Calculated properties

Task: estimate the PBEsol+SOC result for MoGaO3 (space group P21/m, #11) (remark: not the ground state).
Answer: magnetic moment 0.6 μB/atom

Q: What does HISS give for La2RuPtSi6 (space group Amm2)?
A: The computed band gap is 0.0 eV.

Q: What does DFT-PBEsol give for B5N3PAs (space group Imm2, #44) (remark: without LO-TO splitting)?
A: The highest zone-center phonon is 1012 cm-1.

Q: What does PBEsol+DMFT give for SbFeO3 (space group Pm) (remark: not the ground state)?
A: The computed band gap is 3.3 eV.